DFT results

compound	space group	theory	result
C9H13ClN2O5	P-1, triclinic	r2SCAN+rVV10	electron occupation of the 2p subshell per nitrogen atom 3.6; band center ε_2p − E_VBM of occupied N states -5.77 eV; electron occupation of the 3p subshell per chlorine atom 1.4; band center ε_3p − E_VBM of occupied Cl states -7.33 eV
Zr3TaSe8	R-3m, rhombohedral	r2SCAN+rVV10	magnitude of e²qQ/h at the Ta site 939 MHz; highest Ta NQR frequency 201 MHz